Simulation summary

Mg-Sc-Mn compound MgSc3Mn2 (No. 123) by PBEsol+SOC → N(E) within ~0.2 eV of EF 1.240 states/eV per atom, largest local spin magnetic moment μ_spin 1.828 Bohr magnetons, largest orbital moment magnitude on any atom 0.016 Bohr magnetons
Ga2Al2AsSb3 (No. 156) by DFT-r2SCAN → heat of formation -0.3 eV atom⁻¹
rhombohedral LaFeO3 (R-3c), -3% uniaxial strain along [0001], other dimensions held by HSE12 → largest local spin magnetic moment μ_spin 4.221 Bohr magnetons; vs lab value: unstrained LaFeO3 (Pnma): ordered moment = 4.6 μB (for Fe)
Ta-Ir-Al compound Ta2IrAl3 (No. 194) by rev-vdW-DF2 → average volume per atom 15 Å³ per atom
KCu2As2 (potassium copper arsenide) (No. 139) by r2SCAN+rVV10 → average volume per atom 18 Å³ per atom
Ni-Cu-In compound Ni2CuIn (No. 47) by SCAN → average volume per atom 13 Å³ per atom
Cd2ZnSe3 (cadmium zinc selenide) (No. 156) by OFR2 → average volume per atom 26 Å³ per atom
Lu3InS6 (lutetium indium sulfide) (No. 146) by r2SCANh → calculated bandgap energy 2.9 eV